Calculated properties

1. Cs12Cu11O12 (space group #5): r²SCAN calculated band gap 0.7 eV
2. Tl2PdCl4F2 (space group #139): HSE calculated band gap 1.3 eV
3. BaP2O6 (barium metaphosphate) (space group #5): HSE calculated band gap 7.2 eV
4. Mn2RhP2 (space group #115): r²SCAN calculated band gap 0.0 eV